Simulation summary

Compound & Space group & Case & Theory & Remark & Result \\
\hline
clean β-Si3N4(0001) slab & - & Hf atom (in C11H22HfN3; bonded to 3 N and 5 C, and to N of the surface) of reacted HfCp(NMe2)3 (split into C11H22HfN3 (on N and Si) and H (on N)), adsorbed at an areal density of 0.67/nm² & r2SCAN on r2SCAN+rVV10 geometries & the surface is metastable, as it has a lower form; other products may be lower & Bader effective charge of hafnium in the ground state 2.30 e; net Bader charge of the core-ionized hafnium atom, core-hole charge included 2.20 e; number of electrons gained by the adsorbate on core-hole formation from Bader analysis, which overestimates the charge transfer 0.26 \\
amorphous HfO2 with 6.7 F per nm² & - & surface Hf atom (bonded to 5 O and F, and to O of the adsorbate; 3.9 Å below the adsorbate-free surface's top heavy atom; one of 2 alike) beside adsorbed atomic O, coverage 0.84 per nm² & r2SCAN on r2SCAN+rVV10 geometries & one small patch, and a learned potential made the glass; the surface is metastable, as it has a lower form; a bond of the surface opens & Bader effective charge of hafnium in the ground state 2.67 e; net Bader charge of the core-ionized hafnium atom, core-hole charge included 2.79 e; range of initial-state Hf 4f7/2 core-level shifts among like atoms (max − min) 0.09 eV \\
ZrB2 & P6/mmm & Hf migration by the vacancy mechanism, on Zr's site, paired with a vacancy of Zr & DFT (r2SCAN) & - & Bader charge of Hf in the lowest-energy configuration 1.72 e; local magnetic moment on Hf in the most stable configuration 0 μB; defect-induced volume change upon relaxation, lowest-energy state -4.8 Å3; closest Hf-B contact in the lowest-energy structure 2.53 angstrom; closest Hf-Zr contact in the lowest-energy structure 3.16 angstrom \\
bare Mo(110) & - & Hf atom (bonded to O, H and 11 C, and to Mo of the surface) of intact adsorbed Hf(MeCp)2Me(OMe), coverage 0.65 per nm² & r2SCAN on r2SCAN+rVV10 geometries & partly dissociated, with a bond stretched by over 18%; at best metastable, as a reacted form is lower & Bader effective charge of hafnium in the ground state 2.00 e; net Bader charge of the core-ionized hafnium atom, core-hole charge included 1.68 e; number of electrons gained by the adsorbate on core-hole formation from Bader analysis, which overestimates the charge transfer 1.03 \\